Y₇B [#59] was studied in DFT (r2SCAN), where its density equals 4.42 g/cm³, its formation energy ΔE_cp relative to the most competing phases equals 16 meV per atom, its cohesive energy (E_coh) equals 4.48 eV atom⁻¹ and its DOS at the Fermi level equals 0.78 per eV per atom.

Mo₂NiPt₃ [#8] was studied in DFT (r2SCAN), where its density equals 16.03 g/cm³, its cohesive energy (E_coh) equals 5.79 eV atom⁻¹ and its DOS at the Fermi level equals 0.647 per eV per atom.

Within r2SCAN+rVV10, AlSnN [#156] is found to have a density of 5.63 g/cm³, a cohesive energy (E_coh) of 5.01 eV atom⁻¹ and a DOS at the Fermi level of 0.176 per eV per atom.

AgF2 [Cmce] was studied in DFT (r2SCAN), where its density equals 5.79 g/cm³, its formation energy ΔE_cp relative to the most competing phases equals -63 meV per atom and its cohesive energy (E_coh) equals 2.87 eV atom⁻¹. Measurements on AgF2 (orthorhombic, Pbca) find a density of 5.942 g/cm³.

Bi2O3 [P-3m1] was studied in hybrid DFT (HSE06), where its computed smallest valence-to-conduction band separation at the same k-point equals 2.43 eV. As measured, Bi2O3 (β, tetragonal, P-421c) has a band gap of 2.58 eV.

CdBe₂O₃ [#29] was studied in DFT (r2SCAN), where its atomic volume equals 9.0 Å3/atom.

A (2 2 1)-oriented surface of Mn₂ZnSn [#63] was studied in r2SCAN+rVV10, where its work function equals 4.29 eV.

VCoB₈ [#14] was studied in DFT (r2SCAN), where its largest atomic magnetic moment equals 0.85 Bohr magnetons, its J_s equals 0.15 T, its absolute spin polarisation at the Fermi level equals 20 % and its energy of the lowest non-ferromagnetic order relative to the ferromagnetic state equals 11 meV per magnetic atom.

Within DFT (PBEsol), VCo2Ni6Si2 [Immm] (remark: the magnetic order is undecided) is found to have a net spin moment of 0.00 μB per atom.

CdZn3Si4As8 [P1] was studied in hybrid DFT (HSE06), where its atomic volume equals 22.3 Å3/atom.

Within DFT (r2SCAN), Sn₃Si₃Bi [#1] is found to have a density of 5.23 g/cm³, a formation energy ΔE_cp relative to the most competing phases of 57 meV per atom and a cohesive energy (E_coh) of 3.67 eV atom⁻¹.

RbSmGaH₇ [#13] was studied in DFT (r2SCAN) (remark: 4f levels left out), where its computed smallest valence-to-conduction band separation at the same k-point equals 1.16 eV.

Within r2SCAN+rVV10, Sr2AuSb [Fm-3m] is found to have an elastic shear modulus of 26 GPa and a Young's modulus E of 64 GPa.

TlH₃Br₄ [#167] was studied in r2SCAN+rVV10, where its formation energy from the elements equals -0.43 eV atom⁻¹.

Cr₂Te₂S [#60] was studied in r2SCAN+rVV10 fit to orders, Monte Carlo, where its Curie point from a fit to magnetic orderings equals 322 K.

FeCoAl2 [I4/mmm] was studied in DFT (r2SCAN), where its atomic volume equals 11.9 Å3/atom.

InSnGeN3 [P63] (no spin) was studied in r2SCAN+rVV10, where its computed band gap equals 2.13 eV.

Within DFT (r2SCAN), a (1 1 2)-oriented surface of Gd₂CrNiSi₄ [#59] is found to have a surface energy γ of 1.48 J m⁻².

CoTiO₃ [#161] was studied in hybrid DFT (HSE06), where its mean AM spin splitting at the HSE06 level equals 0.029 eV.

LaFe₄Al₈ [#139] was studied in DFT (r2SCAN), where its formation energy from the elements equals -0.34 eV atom⁻¹.

Within DFT (r2SCAN), a (1 3 0)-oriented surface of Hf₂Si [#70] is found to have a work function of 4.29 eV.

Na2V2(PO4)(SO4)F3 [F222] was studied in r2SCAN+U, where its density equals 3.02 g/cm³ and its formation energy ΔE_cp relative to the most competing phases equals 6 meV per atom.

Within r2SCAN+U, Cu₉Mg₈Fe₃Sb₄O₂₇ [#150] (remark: the magnetic order is undecided) is found to have a largest atomic magnetic moment of 3.76 Bohr magnetons, a J_s of 0.10 T and an energy of the lowest non-ferromagnetic order relative to the ferromagnetic state of -299 meV per magnetic atom.

Within r2SCAN+U, Cu₃NiO₆ [#14] (remark: the magnetic order is undecided) is found to have a largest atomic magnetic moment of 0.98 Bohr magnetons, a J_s of 0.00 T, an absolute spin polarisation at the Fermi level of 0.00 % and an energy of the lowest non-ferromagnetic order relative to the ferromagnetic state of -3 meV per magnetic atom.